DFT results

Ca<sub>2</sub>NF (Fd-3m) / r²SCAN / volume 15 Å^3/atom
Zr<sub>2</sub>YSbO<sub>4</sub> (P4/mmm) / r²SCAN / ρ<sub>calc</sub> 6.32 g/cm3 / atomization energy per atom 6.78 eV atom⁻¹ / DOS at E<sub>F</sub> 0.214 per eV per atom
Zn<sub>2</sub>Ni<sub>2</sub>Y (I4/mmm) / LDA / formation enthalpy -0.3 eV atom⁻¹
Rh<sub>3</sub>Ni<sub>10</sub>H<sub>5</sub> (C2/m) / r²SCAN / magnetic moment per atom 0.5 Bohr magnetons per atom
Ta<sub>3</sub>OsS<sub>6</sub> (P6<sub>3</sub>22) / r²SCAN / volume 17 Å^3/atom
RuCu<sub>3</sub>La<sub>4</sub>O<sub>12</sub> (P-1) / r²SCAN / magnetic moment per atom 0.2 Bohr magnetons per atom
Cu<sub>3</sub>BrCl<sub>2</sub> (I4/mmm) / r2SCAN+rVV10 / ρ<sub>calc</sub> 5.54 g/cm3 / formation energy with respect to competing phases 142 meV per atom / atomization energy per atom 3.11 eV atom⁻¹
NiTi<sub>3</sub>B<sub>2</sub> (Pmmm) / PBE / volume 12 Å^3/atom
SnHgCs<sub>2</sub> (P-4m2) / r²SCAN / ρ<sub>calc</sub> 4.75 g/cm3 / formation energy with respect to competing phases 78 meV per atom / atomization energy per atom 1.54 eV atom⁻¹ / DOS at E<sub>F</sub> 0.43 per eV per atom
CuTl<sub>4</sub>O<sub>2</sub>I<sub>2</sub> (Ibam) / r2SCAN+rVV10 / computed smallest valence-to-conduction band separation at the same k-point 1.14 eV
InAgCs<sub>2</sub>Br<sub>6</sub> (P4/mmm) / HSEsol / volume 33 Å^3/atom
LuCoGaGe (Cmcm) / r²SCAN / magnetic moment per atom 0.0 Bohr magnetons per atom